When the reaction Si-O + HCl → Si-Cl + H-O of one molecule with one Si-O bond in organosilicate glass (SiCOH) with CH2 as a quarter of its bridges (modelled as Si32C16O48H32) (at one 1.63 Å bond picked for a low transition state, with the attacked Si bonded to 2 O and 2 C, and the leaving O to 2 Si at an angle of 134° to the bond, before the molecule comes) is calculated with r2SCAN+rVV10 (remark: the glass is a bond-switching model), the attacked-Si Bader charge is 3.03 e and the net Bader charge on the departing O is -1.65 e. We ran RPBE on rescaled r2SCAN geometries on a free-standing 1.3 nm thick (110) film of Al3Sc (Pm-3m) (9 atomic layers, both faces Al-terminated) and found that its g(E<sub>F</sub>), electronic density of states per atom at the Fermi level is 0.461 states/(eV atom). We ran harmonic transition-state theory on rev-vdW-DF2 on the reaction Ir(CH2CHCHCH2)(Cp)* → Ir(CH2CHCCH2)(Cp)* + H* on Ir(211) (remark: this method missed its lab check on barriers; the barrier may be far too high, as the path may not begin at the reactant's lowest pose) and found that its log10 k<sub>fwd</sub> (s⁻¹) at 200 °C is 8.5, its log10 k<sub>fwd</sub> (s⁻¹) at 300 °C is 9.4, its log10 k<sub>fwd</sub> (s⁻¹) at 400 °C is 10.0, its log10(k<sub>rev</sub>/s⁻¹) at 300 °C, per site at unit coverages is -2.5 and its log10 of the reactive sticking coefficient at 300 °C is 0.0. We ran TASK on r2SCAN+rVV10 geometries on a shorted FeCAP made of (111)-oriented Pca21 Hf<sub>0.5</sub>Zr<sub>0.5</sub>O<sub>2</sub> and Ru(0001) electrodes (6 cation planes thick, ordered alloy, hcp Ru strained to fit the film, abrupt single-domain model, polarization counted from cubic fluorite, with 1 O removed for each outermost cation at its top interface, polarized toward the top interface) (remark: not checked against measurements) and found that its top-interface n-type SBH change from its stoichiometric value is -0.74 eV.